Calculated properties

Q: What does r²SCAN with semicore states give for a Zn atom (bonded to 4 O at 1.86 to 2.32 Å) in amorphous mixed oxide of indium, gallium and zinc in the atomic proportions 5:1:3 (defect-free quenched configuration #1) (remark: such values missed their lab check; a learned potential made the glass; the sign means little, as η is near 1)?
A: The ⁶⁷Zn quadrupolar coupling constant C_Q is 44.5 MHz.

Task: estimate the r²SCAN ΔSCF on r²SCAN+rVV10 geometries result for a surface O atom (bonded to H and Hf, and to Hf of the adsorbate; 0.3 Å above the adsorbate-free surface's top heavy atom) beside the adsorbed product of the step O-HfI3* + H2O → O-HfI2(OH)* + HI (earlier: HfI4 binds at O-H and loses I as HI) on hydroxylated monoclinic HfO₂(1̄11) surface (2.3 terminal OH/nm², 2.3 bridging OH/nm²) (at a coverage of 0.76/nm²) (remark: its lab check passed, but had no case like this; the product may have lower forms).
Answer: O 1s core ionization energy (relative to the vacuum level of the surface with no adsorbate, calibrated using one experimental peak) 536.75 eV, ΔE_B(O 1s) relative to the substrate line 1.55 eV, initial-state contribution to the O 1s core-level shift relative to the substrate peak 0.57 eV and core-hole screening contribution to the O 1s BE shift relative to the substrate signal 0.98 eV

Task: estimate the r2SCAN result for a Ga atom (bonded to 4 O; 3.18 Å from the defect) at interstitial H (charge -1; as H on metal; nearest metals Ga at 1.6 Å, Zn at 2.5 Å, Zn at 2.8 Å, Ga at 3.1 Å and Ga at 3.2 Å) in a-InGaZnO₄ (cooling rate 270 K/ps) (remark: not checked against measurements; a learned potential made the glass; usually not the lowest form at this charge; without the cell's charged background, about 0.2 eV higher per unit of positive charge; with the core hole its sign may differ).
Answer: Ga 1s XPS binding energy shift (initial-state approximation) referenced to the mean of all Ga sites in the defect-free film 0.14 eV and initial-state chemical shift of the Ga 1s XPS binding energy from the same atom's defect-free value 0.02 eV

Task: estimate the harmonic transition-state theory on RPBE//rev-vdW-DF2 result for the reaction Ru(acac)2(CO)2* → Ru(acac)(CO)2* + acac* on Ru(0001) precovered with 7.5 H per nm² (1.59 nm² cell, acac: acetylacetonate) (remark: any barrier to entering the layer is left out; the saddle is mainly another motion than the bond's breaking; may be too fast, as any rise to the separated fragments isn't counted).
Answer: log10 of the reactive sticking probability at 300 °C, assuming no blocking by the layer -21.6